First-principles data

[transition-state theory on optB88-vdW//r²SCAN+rVV10] clean TiN(100) surface, MoF6 adsorbed on a full inhibitor layer of butylphosphonic acid (bound by BuPO3H2 → PC4H10O3* + ½ H2; 5.6 per nm²), lateral cell area 1.78 nm², under 10 Pa of gas (remark: not checked against measurements; the adsorbed precursor is ionized, so this holds only at about one per cell; with estimated vibrations): log10 of the fractional coverage of physisorbed or chemisorbed intact molecules in equilibrium with the gas at 400 °C, not counting reactions = -3.6
[transition-state theory on HSE06-D3(BJ)//r²SCAN+rVV10] a-HfO2 with a surface OH coverage of 6.7 per nm², tetrakis(tert-butoxo)hafnium adsorbed on a full inhibitor layer of (dimethylamino)trimethylsilane (bound by SiMe3(NMe2) + H* → SiC3H9* + C2H7N; 2.5 per nm²), less one molecule per cell,, lateral cell area 1.19 nm², under 10 Pa of gas (remark: not checked against measurements; crowded by its periodic images; one patch of a glass that a learned potential made; with estimated vibrations): log10 of the fractional coverage of physisorbed or chemisorbed intact molecules in equilibrium with the gas at 250 °C, not counting reactions = -3.9